Calculated properties

* Mg4 Na3 Y1 [No. 123]: r²SCAN volume 28.3 Å³/atom
* Cu2 Mg1 Pd3 [No. 164], +4.5% biaxial strain in the (10-10) plane: r²SCAN (remark: doubtful: the k-mesh, or the interpolation on it, may be too coarse) D(E) averaged from about 0.2 eV below to about 0.2 eV above EF 0.222 states/eV per atom